Simulation summary

According to PET-OMat-S+D3(BJ) (machine-learned potential), InGaAs2 in Cm (+2.4% uniaxial strain along [010], other dimensions held) has a total energy per atom referenced to zero strain of 4.744 meV atom⁻¹ and a σ (uniaxial, tension positive) of 2.384 GPa.
At the DFT-PBEsol level, Pb3ZrTi2O9 in P4mm (-2% biaxial strain in the (001) plane) shows a strain perpendicular to the (001) plane of 5.044 %.